We ran r2SCAN on a thin (001)-oriented layer of Mg2YNi (about 12 Å thick (on the ordered crystal's own axes), with In for the outermost Mg) and found that its calculated VBM–CBM gap is 0.00 eV.

We ran r2SCAN on the (010) face of orthorhombic K2BC3N3 (Fdd2, No. 43) (10.0 Å film) and found that its calculated smallest direct gap is 2.652 eV.

We ran r²SCAN+D3(BJ) on the (100) surface of Ti2NbGe2 (P4/mbm) (6.8 Å film) and found that its DOS within ~0.2 eV of E_F is 0.900 states/eV per atom.

When a sheet of Mg2BrI3 (Pm) (1 layer) is calculated with LDA, the electron affinity is 3.03 eV.

We ran HSE06 on neutral antisite zirconium on the vanadium sublattice (Zr_V) in monoclinic ZrVO4F (C2/m, No. 12) (28-atom cell) and found that its calculated E_LUMO − E_HOMO is 2.256 eV, its total magnetic moment per cell is 1 μ_B and its largest local magnetic moment (spin contribution) is 0.438 μ_B.

When hexagonal ScVB4 (P6/mmm, No. 191) is calculated with PET-OMAD-S (machine-learned potential), the enthalpy of formation is -0.87 eV per atom.

When antimony at the tin position (Sb_Sn) in orthorhombic RbSn2Cl5 (Fmmm, No. 69) (1 in 8) is calculated with HSE06, the calculated E_LUMO − E_HOMO is 1.716 eV, the total magnetic moment per cell is 1 μ_B and the largest local magnetic moment (spin contribution) is 0.604 μ_B.

When orthorhombic SrSnO3 (Pnma) is calculated with DD-RSH-CAM+SOC, the calculated widest gap in the density of states around E_F is 4.962 eV and the calculated E_LUMO − E_HOMO is 4.962 eV. In experiments on SrSnO3 (Pnma), the band gap is 4.16 eV.